DFT results

Y4BiAs2Te (P2/m) was studied in r²SCAN+rVV10, where its normalized first moment of the occupied As 4s projected density of states about EF equals -11.27 eV, its As 4p orbital occupancy per atom equals 4.0, its normalized first moment of the occupied As 4p projected density of states about EF equals -3.22 eV, its Te 5s orbital occupancy per atom equals 1.6, its normalized first moment of the occupied Te 5s projected density of states about EF equals -12.45 eV and its Te 5p orbital occupancy per atom equals 4.6. ZrFeBC (P4/nmm) was studied in r²SCAN, where its average volume per atom equals 11 Å^3/atom.